DFT results

At the HSE06-D3(BJ)//r2SCAN+rVV10 level, the reaction Cl* + H* → HCl(g) (recombinative desorption) at neighbouring atoms of two dimers in one row (Si-Cl and Si-H) on otherwise H-terminated Si(001)-(2×1) with one C atom as the dimer partner of the first atom (2.36 nm² cell) (remark: not checked against measurements; a state with two lone dangling bonds may have a lower, spin-polarized form) shows an energy change of reaction, final state = separated products of 3.32 eV, a reaction energy with products still adsorbed of 3.11 eV and an E_des of the gaseous product of 0.21 eV. According to DFT (r2SCAN), an O atom (bonded to 2 Ga and 1 Zn; 2.60 Å from the defect) at interstitial H (charge -1; as H on metal; nearest metals Ga at 1.6 Å, Zn at 1.8 Å, Ga at 3.0 Å, Zn at 3.2 Å and Ga at 3.3 Å) in low-density amorphous structure of InGaZnO4 at 5.24 grams per cubic centimetre (remark: such values missed their lab check; a learned potential made the glass; usually not the lowest form at this charge) has a ¹⁷O quadrupole coupling constant (C_Q) of -4.00 MHz and an asymmetry parameter η of the electric field gradient tensor of 0.65.